Formula, Space group, Functional, Result
K3NaBe2F8, P-3m1, HSE06, calculated bandgap 9.27 eV
InCdAsS, "R3m, rhombohedral", r2SCAN's bands fitted to HSE06's (with spin-orbit coupling), HSE06+SOC band gap of the bands used 0.88 eV